Crystal; Space group; Case; Functional; Remark; EA [eV]; experiment
trigonal ordered InTe₀.₅Se₀.₅; No. 164; 2D slab, layer count 1; TASK; doubtful; 3.43; -
rhombohedral CdZn₄S₂Te₃ (11-20) surface; No. 160; 6.2 Å slab; r2SCAN; -; 3.53; -
monoclinic Sr₃Cd₂P₄ (010) surface; No. 12; 4.3 Å slab; HSEsol; -; 2.43; -
BaInTaO₅; -; slab cut parallel to the (110) plane, approximately 11 Å thick, indexed in the ordered unit cell, with Ca on the outermost Ba sites; HSE06; -; 3.15; -
tetragonal CuAlSe₂ (101) surface; No. 84; 12.5 Å slab; HSE12; -; 3.23; -
monoclinic CuBi₃O₆ (110) surface; No. 10; 9.5 Å slab; HSE06; -; 4.66; -
Ca2LaBiO6; R-3; (11-20) surface, 6.0 Å film; SOGGA; -; 4.02; -
monoclinic Sn₂Mo₂S₅Se₃; No. 8; 2D slab, layer count 1; LDA; doubtful; 5.30; -
tetragonal ordered Ge₀.₂₅Si₀.₇₅ (110) surface; No. 122; 3.9 Å slab, dangling bonds saturated with H; PBEsol; -; 2.97; -
HfS₂; -; Se atom occupying a S lattice site in a sheet, 1 of 24 replaced; r2SCAN; -; 5.04; -
monoclinic CaOCl; No. 12; 2D slab, 3 monolayers; vdW-DF-C09; -; 4.75; -
monoclinic BiIn₃Se₆ (010) surface; No. 11; 8.3 Å slab; HSE06; -; 3.99; -
RbScHgBr6; P312; (11-20) surface, 3.5 Å film; HSEsol; -; 3.34; -
orthorhombic In₂HfO₅ (001) surface; No. 63; 16.1 Å slab; PBEsol; -; 4.04; -
tetragonal InP (100) surface; No. 136; 10.8 Å slab; HSE06; -; 3.85; InP (F-43m): electron affinity = 4.3 eV ((100) face, cleaned and annealed surface, UV photoemission)
trigonal Al₂Si₂P₃Br₃; No. 157; 2D slab, 3 monolayers; sX-LDA; doubtful; 4.01; -